First-principles data

Calculations on WPdGe (space group P-62m) with PBEsol (remark: doubtful: it includes the strain energy of another functional's geometry) yield a formation energy of 0.07 eV per atom.

With PBEsol, we obtain for CuZn2AlS4 (space group I-42m) a formation energy of -0.83 eV per atom.

With PBE, we obtain for CN2Nb4 (space group I4/mmm) a formation energy of -0.90 eV per atom.

Calculations on InB3N4 (space group P-6m2) with r²SCAN+rVV10 (remark: doubtful: it includes the strain energy of another functional's geometry) yield a formation energy of 0.73 eV per atom.

Calculations on Ga8HoNi4 (space group I4/mmm) with PBE yield a formation energy of -0.42 eV per atom.

Calculations on ordered W0.5Mo0.5S2 (space group P-6m2) with LDA yield a formation energy of -1.08 eV per atom.

Calculations on AgAuInPd (space group F-43m) with LDA yield a formation energy of -0.25 eV per atom.

Calculations on Ni2OsSi (space group Fm-3m) with SevenNet-l3i5 (machine-learned potential) yield a formation energy of 0.17 eV per atom.